Calculations on Bi substituting for Li in ferroelectric LiNbO3 (R3c) (1 in 8) with r2SCAN+rVV10 yield a substitutional energy of 5.92 eV. Calculations on Ca substituting for Ba (12-fold site) in BaGe3 (I4/mmm) (1 in 8) with HSE06 (remark: doubtful: it includes the strain energy of another functional's geometry) yield a substitutional energy of 0.61 eV. Calculations on an yttrium-on-scandium substitution (YSc) in K₃ScCl₆ (#148) (1 in 4) with r²SCAN yield a substitutional energy of -0.73 eV. Calculations on Te substituting for In in rock-salt InP (Fm-3m) (1 in 27) with PET-OMAD-S (machine-learned potential) yield a substitutional energy of 0.40 eV. With r2SCAN+SOC, we obtain for Si substituting for In (site 1 of 2) in In4GaAl3Sb8 (R3m) (1 in 8) (remark: doubtful: it includes the strain energy of another functional's geometry) a substitutional energy of 1.55 eV. Calculations on a zirconium-on-hafnium substitution (ZrHf) (next to 10 Hf and 2 Si) in Hf₈Si (#139) (1 in 24) with PBEsol yield a substitutional energy of -0.06 eV. Calculations on Tl substituting for Al (15-fold site) in Fe3Al2Si3 (P-1) (1 in 8) with optB86b-vdW (remark: doubtful: it includes the strain energy of another functional's geometry) yield a substitutional energy of 2.65 eV. With PBEsol, we obtain for a gold-on-lithium substitution (AuLi) (next to 4 Li and 4 Ni) in Li₂NiIn (#216) (1 in 16) a substitutional energy of -0.62 eV. Calculations on a nickel-on-germanium substitution (NiGe) in Ti₅Ge₃ (#193) (1 in 12) with PBEsol yield a substitutional energy of 1.61 eV. With r²SCAN, we obtain for an aluminum-on-zirconium substitution (AlZr) in ZrTiSe₄ (#10) (1 in 4) (remark: doubtful: it includes the strain energy of another functional's geometry) a substitutional energy of 2.86 eV. Calculations on an arsenic-on-antimony substitution (AsSb) (site 1 of 3) in In₈P₅Sb₃ (#6) (1 in 6) with LDA (remark: doubtful: it includes the strain energy of another functional's geometry) yield a substitutional energy of -0.45 eV. With PBEsol, we obtain for F substituting for O in RbYbO2 (R-3m) (1 in 14) a substitutional energy of -2.00 eV. With r2SCAN+SOC, we obtain for an indium-on-magnesium substitution (InMg) (site 1 of 2) in Mg₃Pt₁₂Ag (#123) (1 in 6) a substitutional energy of 0.86 eV. With PET-MAD-S 1.6 (machine-learned potential), we obtain for Na substituting for V in orthorhombic CaVO3 (Pnma) (1 in 8) a substitutional energy of 2.69 eV. With MACE-MPA-0 (machine-learned potential), we obtain for a bismuth-on-selenium substitution (BiSe) (site 2 of 3) in Ba₂Se₃S (#1) (1 in 18) a substitutional energy of 0.85 eV. With PET-OMat-S (machine-learned potential), we obtain for Al substituting for Co in ScCo (Pm-3m) (1 in 16) a substitutional energy of 0.07 eV.